## the gas-phase dissociation IrHCl → IrCl + H
CCSD(T)//ωB97X-D3(BJ) results
remark: not checked against measurements
dissociation energy at 0 K: 2.93 eV

## removal of one fluorine atom from a free CF3CF=CHF molecule to leave CF3CCHF, parent molecule: (Z)-1,2,3,3,3-pentafluoropropene
B2GP-PLYP-D3(BJ)//ωB97X-D3(BJ) results
remark: not checked against measurements
dissociation energy at 0 K: 5.15 eV

## gas-phase fragmentation of Rh(O2CH) into atomic rhodium and O2CH
r2SCAN-D4//ωB97X-D3(BJ) results
remark: not checked against measurements; a ground state's spin is unsure; an atom's spin-orbit lowering may be too small
dissociation energy at 0 K: 3.49 eV

## gas-phase dissociation B(O)Me → BO + CH3
PBE0-D3(BJ)//ωB97X-D3(BJ) results
remark: not checked against measurements
dissociation energy at 0 K: 4.86 eV

## gas-phase dissociation AlCl2(OMe) → AlCl(OMe) + Cl
r2SCAN-D4//ωB97X-D3(BJ) results
remark: not checked against measurements
dissociation energy at 0 K: 4.94 eV

## cleavage of the MoO2Cl2–H2O bond in gas-phase MoO2Cl2(OH2)
B2GP-PLYP-D3(BJ)//ωB97X-D3(BJ) results
remark: not checked against measurements
dissociation energy at 0 K: 0.36 eV

## I atom loss from gaseous ZrI4 to form ZrI3
r2SCAN-D4//ωB97X-D3(BJ) results
remark: not checked against measurements
dissociation energy at 0 K: 3.41 eV

## gas-phase dissociation FeCpCl → FeCl + Cp
ωB97M-V//ωB97X-D3(BJ) results
remark: not checked against measurements; a ground state's spin is unsure
dissociation energy at 0 K: 3.91 eV